Calculated properties

With HSE06, we obtain for boron at the selenium position (B_Se) in 2H-tungsten(IV) selenide (No. 194) (using elemental reference phases for the atomic chemical potentials) (remark: not checked against measurements) a midgap formation energy of 2.99 eV, an equilibrium charge state for a mid-gap Fermi level of -1 e, a formation energy in the 0 charge state with the Fermi level at the valence band maximum of 3.51 eV and a formation energy in the -1 charge state with the Fermi level at the valence band maximum of 3.75 eV.